Computed values

crystal; space group; theory; remark; ΔE_mix vs. I-42d CdSnBi2 and I-42d CdPbBi2 [meV atom⁻¹]
Cd2SnPbBi4; I-4; WC; doubtful: it includes the strain energy of another functional's geometry; -0.113